{"compound": "(110)-oriented Si slab terminated with one H per top atom and then given 2.4 F-for-H substitutions per nm²", "system": "recoil ejection of SiF from the surface, outward momentum normal to the surface imparted to the entire SiF moiety, attached via 3 Si–Si bonds with its Si lying 1.31 Å beneath the topmost atom, 1.25 nm² simulation cell, 0 K", "method": "r2SCAN molecular dynamics", "remark": "not checked against measurements", "outward E_kin of SiF after escape (estimate for 10.07 eV recoil) [eV]": 0.52}